Computed values

With HSE06 on r²SCAN geometries, we obtain for a Ga atom (neighbours O at 1.79, 1.83, 1.89 and 1.95 Å; nearest metal Zn at 2.82 Å; 3.06 Å from the defect) at an O vacancy (charge +2; the missing O was bonded to 1 In and 2 Ga; nearest metals In at 2.3 Å, Ga at 2.5 Å, Zn at 2.9 Å, Ga at 3.1 Å and Ga at 3.5 Å) in underdense amorphous InGaZnO₄ of density 5.53 g/cm³ (remark: such values missed their lab check; a learned potential made the glass) a nuclear quadrupole coupling constant C_Q of ⁷¹Ga of -20.9 MHz and an EFG asymmetry parameter η of 0.46.